Computed values

According to TASK, a polar-face SiO2/4H-SiC structure with one Si atom near the interface replaced by B (3.7 Å into the 4H-SiC from interface 1, the Si face, (0001), of 4H-SiC against SiO2) (remark: one site in one model; shallow levels aren't counted) has a stable charge with the Fermi level at the VBM of 4H-SiC of 0.00 e and a stable charge with the Fermi level at the CBM of 4H-SiC of -1 e.